crystal; system; theory; remark; result
low-density amorphous structure of InGaZnO4 at 5.53 grams per cubic centimetre; "O atom (bonded to 2 Ga and 1 Zn; 3.18 Å from the defect) at an O vacancy (charge 0; the missing O was bonded to 1 In, 2 Ga and 1 Zn; nearest metals Zn at 1.5 Å, Ga at 1.7 Å, Ga at 2.3 Å, In at 2.4 Å and Ga at 3.7 Å)"; HSE06 on r2SCAN geometries; "such values missed their lab check; a learned potential made the glass"; oxygen-17 quadrupolar coupling C_Q 5.51 MHz
amorphous In-Ga-Zn-O (In:Ga:Zn = 1:1:4); "O atom (bonded to 1 In and 3 Zn; 2.80 Å from the defect) at an O vacancy holding one H (charge +1; as H on metal; the missing O was bonded to 1 In and 3 Zn; nearest metals Zn at 1.7 Å, Zn at 1.9 Å, In at 2.2 Å, Zn at 2.5 Å and Ga at 3.6 Å)"; DFT-r2SCAN; "such values missed their lab check; a learned potential made the glass"; "oxygen-17 quadrupolar coupling C_Q -1.29 MHz; electric field gradient asymmetry parameter 0.23"
gas-phase reaction AlMeCl2 + HF → AlFCl2 + CH4; -; CCSD(T)//PBE0-D3(BJ); "not checked against measurements; the reactants first form a complex; the barrier from the reactants' complex may be much higher"; one-step enthalpic barrier at 298 K, measured from the isolated reactants -13.1 kJ mol⁻¹
Ge:Hf0.5Zr0.5O2 in the antipolar Pbca phase, 18.8 cation% Ge; 0 GPa, Hf13Zr13Ge6O64 quasirandom supercell, single configuration; HSE06 on r2SCAN+rVV10 geometries; "not checked against measurements; the polar phase is strongly distorted"; energy difference from the polar Pca2_1 phase, E − E(Pca2_1) 81.6 meV per formula unit